Simulation summary

- ordered Ga₀.₅Al₀.₅N in R3m, #160, carbon substituting for nitrogen (next to 1 Al and 3 Ga), 1 in 16: HSE06 hybrid DFT substitution energy 4.3 eV
- CdSiN₂ in Pna2₁, #33, (010) surface, 16.7 Å film: HISS ionization potential 6.6 eV
- AgIF₆ in Fm-3m, #225, platinum substituting for silver, 1 in 4: HSE06 hybrid DFT theoretical gap between filled and empty levels 0.000 eV
- Ca7CuPt2O12 in C2: optPBE-vdW largest spin moment on one atom 0.531 μB
- Ti₂SnPtS₈ in P3m1, #156, neutral titanium vacancy (site 2 of 2), 36-atom cell: PBEsol+DMFT largest lasting moment of a d shell in the paramagnet 0.063 μB, largest instantaneous moment of a d shell 1.408 μB
- Sc₄RhGa₃, (110)-oriented slab, about 9 Å thick, with In for the outermost Ga: HSE06 hybrid DFT density of states within about 0.2 eV of the Fermi level 0.515 states/eV per atom
- Hf₅Ti₂C₃N₄ in R3m, #160, germanium substituting for carbon (next to 3 Hf and 3 Ti), 16.7% Ge: TM (remark: doubtful: the average over energy may be far from the value at the Fermi level itself, and can even change the other way) density of states within about 0.4 eV of the Fermi level 0.314 states/eV per atom
- Pt₅Ni in P-62m, #189, (10-10) surface, 16.3 Å film: DFT (PBEsol) density of states within about 0.2 eV of the Fermi level 1.844 states/eV per atom, spin polarisation near the Fermi level -13.37 %, largest spin moment on one atom 0.638 μB
- NiAu₂In in I4/mmm, #139, (100) surface, 8.1 Å film: DFT-LDA work function 4.8 eV
- TiPdGe in P31m, Ru substituting for Ti, 1 in 9: DFT (PBEsol) density of states within about 0.4 eV of the Fermi level 0.705 states/eV per atom
- Cu₈Al₃ in C2/m, #12, (100) surface, 8.0 Å film: r2SCAN meta-GGA work function 4.4 eV
- CuHg₂GaSe₄ in I-4, #82, tin substituting for gallium, 1 in 5: AM05 theoretical gap between filled and empty levels 0.000 eV